With r²SCAN+rVV10//rev-vdW-DF2, we obtain for the F-transfer step from adsorbed CCF₂ to the Ir(111) surface, CCF₂* → CCF* + F* (remark: not checked against measurements) a ΔE_rxn (species adsorbed separately) of 0.74 eV.

With transition-state theory on PBE0-D3(BJ) on r²SCAN+rVV10 geometries, we obtain for one Cl2 molecule in densified non-crystalline SiO₂ (remark: not checked against measurements; the glass is a bond-switching model; for the intact gas, which may also react with the glass; uncertain by an order of magnitude or more; a real film may be far more permeable; in some cells a lower path may be missing) a log10 P (P in mol m⁻¹ s⁻¹ Pa⁻¹, dilute gas, 25 °C, median of 5 cells) of -73.4, a log10 P (P in mol m⁻¹ s⁻¹ Pa⁻¹, dilute gas, 200 °C, median of 5 cells) of -52.4, a log10 P (P in mol m⁻¹ s⁻¹ Pa⁻¹, dilute gas, 400 °C, median of 5 cells) of -41.7 and a log10 P (P in mol m⁻¹ s⁻¹ Pa⁻¹, dilute gas, 900 °C, median of 5 cells) of -30.8.

Calculations on gaseous benzotriazole with binary-encounter-Bethe (BEB) theory on Hartree-Fock orbitals with an ωB97M-V threshold yield a peak value of the total electron ionisation cross-section Q_ion of 16.2 Å².

Calculations on the gas-phase reaction TeHI → TeH + I with PBE0-D3(BJ) yield a d_reactant(Te-I), leaving ligand of 2.687 Å, a total Wiberg-Mayer bond index to the leaving ligand of 0.99, a reciprocal of the compliance constant of the bond that breaks of 173 N/m, a net Bader charge on the leaving group in the reactant of -0.20 e and a non-ZPE-corrected dissociation energy to fragments in their unrelaxed geometries of 217 kJ mol⁻¹.

Calculations on the (Oᵢ–Ge(Si)) defect complex in diamond cubic Si (Fd3̄m, cubic) (charge 0, atom: Ge with 4 Si at 2.37 to 2.40 Å, part of the defect) with r²SCAN ΔSCF (remark: such values missed their lab check; one k-point can split like atoms by about 0.3 eV) yield a ΔE_B(Ge 2p) relative to Ge_Si (q = 0) of -0.09 eV, an initial-state Ge 2p binding-energy shift with respect to the Ge_Si defect with charge 0 of -0.09 eV and a Ge 2p XPS shift due to final-state effects (referenced to germanium substituting for silicon in the 0 charge state) of 0.00 eV.

With transition-state theory on ωB97M-V//r²SCAN+rVV10, we obtain for the etch step CH3F(g) → CH3 (on 1 O) + F (on 2 Hf) (CH3F breaking its C-F bond) on clean (001) facet of m-HfO₂ (A = 1.06 nm² per surface cell) (remark: not checked against measurements; the surface is metastable, as it has a lower form) a log10 of the rate per vacant site in s⁻¹ for barrier crossing from the gas phase, 1 Torr and 250 °C of -2.5, a log10 of the rate per vacant site in s⁻¹ for barrier crossing from the gas phase, 1 Torr and 600 °C of -0.6, a common logarithm of the elementary-step rate constant in s⁻¹ at 25 °C, referenced to the adsorbed state of -9.7, a common logarithm of the elementary-step rate constant in s⁻¹ at 250 °C, referenced to the adsorbed state of -0.2 and a common logarithm of the elementary-step rate constant in s⁻¹ at 600 °C, referenced to the adsorbed state of 4.9.

Calculations on a freestanding (101̄0) thin film (t = 0.7 nm) of Ru (P6₃/mmc, hexagonal) ([12̄10] transport at 300 K projected on atom-centered spheres, ordered nitrogen adlayer of 8.7 atoms per nm² on top of a slab of 6 atomic layers, each face cut at a plane of ruthenium 0.78 Å above the next plane) with DFT (r2SCAN) (remark: magnetic here, unlike the bulk, perhaps spuriously; functionals differ widely on its moments) yield a G_ads/G_total (ballistic, adsorbed N) of 2.7 %, a layer-resolved ballistic conductance fraction (layer 1 from the top) of 15.4 %, a layer-resolved ballistic conductance fraction (layer 2 from the top) of 14.6 %, a layer-resolved ballistic conductance fraction (layer 3 from the top) of 16.0 %, a layer-resolved ballistic conductance fraction (layer 4 from the top) of 17.2 % and a layer-resolved ballistic conductance fraction (layer 5 from the top) of 15.7 %.

With DFT-PBEsol, we obtain for a S(Al) center in B2 AlRu (Pm3̄m, cubic) (remark: not checked against measurements) a defect relaxation volume of -2.7 Å³, a biaxial strain coefficient of the formation energy, (001) plane, tensile strain positive of 38 meV/% and a strain coefficient of the formation energy for uniaxial stress along [100], tension positive of 13 meV/%.

Calculations on the cleavage of the Si–N bond of the silicon nitride cluster model Si(NH₂)₃-NHSiH₃ by H₂SO₄ in aqueous solution (3 more waters included explicitly, 1 mol dm⁻³ etchant with its components already associated, proceeds associatively) with ωB97M-V/C-PCM//B3LYP-D4 (remark: this method missed its lab check) yield a Gibbs free energy of TS4 (Si–O bond formation) relative to the separated reactants at 25 °C of -69.8 kJ mol⁻¹, a relative Gibbs energy of intermediate 4 (adduct, 25 °C, separated reactants taken as zero) of -135.9 kJ mol⁻¹, a relative Gibbs energy of intermediate 5 (adduct, 25 °C, separated reactants = 0) of -75.2 kJ mol⁻¹, a ΔG(isolated reactants → adduct IM6) at 25 °C of -92.1 kJ mol⁻¹, a Gibbs energy of the seventh transition state relative to the separated reactants (Si-N breaks, 25 °C) of -81.5 kJ/mol and a G_rel of the product complex (25 °C, reference: infinitely separated reactants) of -122.8 kJ mol⁻¹.

With spin-polarized r²SCAN+rVV10 on geometries relaxed without spin, we obtain for a short-circuited SrMoO₃/PbZr₀.₅Ti₀.₅O₃/SrMoO₃ (001) capacitor with a tetragonal P4mm film and MoO₂-terminated electrodes (17 cation planes thick, ending in PbO, ordered alloy, cubic perovskite SrMoO3 strained to fit the film, abrupt single-domain model) (remark: the same calculation in HSE06 missed its lab check; sensitive to spin; carriers spilled into the film in r2SCAN+rVV10, so barriers and fields reflect a pinned band edge, not the interface) an electron barrier height for polarization directed away from the interface of 0.97 eV, a Φ_n (P pointing toward the interface) of -0.44 eV, a p-type Schottky barrier with polarisation pointing away from the interface of 1.85 eV and a depth of the valence-band maximum below the electrode Fermi level (P toward the interface) of 3.26 eV.

With LAK on r²SCAN geometries, we obtain for a Ga atom (bonded to 4 O; 2.43 Å from the defect) at an O vacancy holding one H (charge +1; as H on metal; the missing O was bonded to 1 In and 2 Ga; nearest metals In at 1.9 Å, Ga at 2.4 Å, Ga at 2.7 Å, Zn at 3.2 Å and Zn at 3.3 Å) in amorphous 2:1:1 indium-gallium-zinc oxide (remark: such values missed their lab check; a learned potential made the glass) a ⁷¹Ga quadrupole coupling constant (C_Q) of 30.9 MHz.

With RPBE//r²SCAN+rVV10, we obtain for the reaction OH* + H2 → H* + H2O on TiN(111) ending in a complete oxygen layer at the would-be nitrogen sites, with every third O atom bonded to H (slab cell with a surface area of 0.93 nm²) (remark: not checked against measurements) a reaction energy from the separated reactants to the adsorbed products of 0.83 eV, a ΔE, separated reactants → separated products of 1.09 eV and a byproduct desorption energy, E_des of 0.25 eV.

With DFT (r2SCAN), we obtain for wurtzite GaN containing 4.17 at.% scandium relative to total cations (σ = 0, single SQS configuration, Ga₄₆Sc₂N₄₈) a lattice constant a of 3.198 Å and a c of 5.194 Å.

With ωB97M-V//ωB97X-D3(BJ), we obtain for gaseous CH2CHCCF2 (remark: not checked against measurements) an IE_ad of 8.49 eV.

Calculations on InMe3 adsorbed on hydroxylated hexagonal La2O3(0001), with 10.0 OH per nm² (non-dissociative adsorption, θ = 0.83 nm⁻²) with HSE06-D3//r²SCAN+rVV10 (remark: not checked against measurements; one of several forms of this termination; the surface is metastable, as it has a lower form; a bond of the surface opens) yield an E_ads (negative for stable adsorption) of -1.75 eV.

Calculations on a single gas-phase pair of neutral H and Si atoms (lowest state identified, atoms colliding head-on, vs. initial relative kinetic energy) with scalar-relativistic CCSD(T) (remark: not checked against measurements) yield a distance of closest approach at 1000 eV of 0.1094 Å.